HSE06 gives the Hf-Pd-Ru-Ga compound HfPdRuGa (F-43m) (remark: without LO-TO splitting) a top zone-centre optical mode of 168 cm-1.

rVV10 predicts that C4H10N4Se2 (P2_1/c) has a hole eff. mass (directional harmonic avg.) of 1.551 m_0.

PBEsol predicts that the Pt-Cu-Al compound PtCu5Al4 (P3m1) has an atomic volume of 13.5 Å³ per atom.

HSE06 gives Ba6AlBiSb (P-6) (remark: doubtful: it includes the strain energy of another functional's geometry) a formation energy from the elements of -0.69 eV/atom.

WC predicts that the Ti-Fe-Ir-Pt compound Ti8Fe6IrPt (I4/mmm) has a D(E) averaged from about 0.4 eV below to about 0.4 eV above EF of 0.832 states/eV per atom.

EV93 gives Pd4FeNi4 (I4/mmm) a magnetic moment per atom of 0.80 Bohr magnetons per atom.

r²SCAN predicts that Co1 Cu2 Ga2 Pt1 Zr2 (P-4m2) has a D(E) averaged from about 0.2 eV below to about 0.2 eV above EF of 0.600 states/eV per atom.

BEEF-vdW predicts that the U-Pt-Sn compound UPt2Sn (P6_3/mmc) (+2.4% isotropic strain within the (0001) plane) (remark: doubtful) has an atomic volume of 23.3 Å³ per atom.

HISS gives the thulium nickel germanide TmNiGe (P6_3/mmc) a D(E) averaged from about 0.2 eV below to about 0.2 eV above EF of 0.503 states/eV per atom, a spin polarization near the Fermi level of -1.74 % and a largest local magnetic moment (spin contribution) of 1.999 μ_B.

LDA predicts that HfPt2Se4Te2 (Cm) (+2% biaxial strain in the (001) plane, other dimensions held) has a D(E) averaged from about 0.2 eV below to about 0.2 eV above EF of 0.181 states/eV per atom.

PBEsol predicts that Ac2SeTeF2 (P-3m1) has a second-order elastic constant C13 of 42.45 GPa, a second-order elastic constant C33 of 104.1 GPa, a second-order elastic constant C44 of 43.72 GPa, a Poisson's ratio from the Hill-averaged bulk and shear moduli of 0.268, a longitudinal sound velocity vl (polycrystalline) of 4.024 km s⁻¹ and an aggregate shear-wave velocity VS of 2.265 km s⁻¹.

PET-OMat-S (machine-learned potential) gives the cesium rubidium rhenium oxide CsRb2ReO4 (I-4) (remark: without LO-TO splitting) a top zone-centre optical mode of 834 cm-1.